{"formula": "orthorhombic NbTi₂Sb", "sg": "Ama2", "xc": "r²SCAN", "formation energy from the elements [eV/atom]": -0.4}